First-principles data

Calculations on phosphorus at the sulfur position (PS) in hexagonal CsSmS2 [#194] with r²SCAN+rVV10, against HSE06's band edges (remark: 4f levels left out) yield a deepest defect energy level (above the VBM or below the CBM, whichever is closer) of 1.40 eV, a defect donor level below the conduction band edge of 2.13 eV and a dopant acceptor ionization energy EA − EV of 1.40 eV.
Calculations on lithium at the zinc position (LiZn) in tetragonal ordered Cd0.5Zn0.5Te [#122] with a hydrogen-like model (on r²SCAN's band mass) (remark: a hydrogen-like estimate) yield a deepest defect energy level (above the VBM or below the CBM, whichever is closer) of 0.05 eV and a dopant acceptor ionization energy EA − EV of 0.05 eV.